Calculated properties

At the HSE06 hybrid DFT level, NiNd2O4 (space group I4/mmm) (remark: 4f levels left out) shows a calculated VBM–CBM gap of 2.41 eV.